First-principles data

Calculations on AuAgTi2 (No. 25) (periodic 1/1 multilayer) with LDA (VWN) (remark: doubtful: the result may owe much to the strain of another method's geometry) yield a net spin moment of 0.3 μB/atom.

With DFT-PBEsol, we obtain for CoTeS (Pmn21) a net spin moment of 0.1 μB/atom.

Calculations on A-type Ce2O3 with DFT-PBEsol yield a net spin moment of 0.4 μB/atom.

Calculations on Sn2Co4MnTi (No. 129) (periodic 2/2 multilayer) with DFT-PBEsol yield a net spin moment of 0.9 μB/atom.

Calculations on Pt2CoNi2Al3 (R3m) with HISS yield a net spin moment of 0.3 μB/atom.

With r2SCAN-L, we obtain for MoAu3 (I4/mmm) a net spin moment of 0.3 μB/atom.

With optPBE-vdW, we obtain for VZn2Se4 (No. 82) a net spin moment of 0.1 μB/atom.

With r2SCAN+D3(BJ), we obtain for a 2D sheet of ErHCl (bilayer, parallel stacking, Cl over Cl) a net spin moment of 0.9 μB/atom.

With vdW-DF-C09, we obtain for NaCuMnTeSe (P3m1) (1 + 1 superlattice) a net spin moment of 1.0 μB/atom.

With DFT (r2SCAN), we obtain for Pt2NdSi2 (No. 139) (remark: doubtful: the cell isn't fully relaxed) a net spin moment of 0.7 μB/atom.

With WC, we obtain for Al4CoFe3 (No. 123) a net spin moment of 0.2 μB/atom.

With WC, we obtain for AgCo2 (No. 139) a net spin moment of 1.1 μB/atom.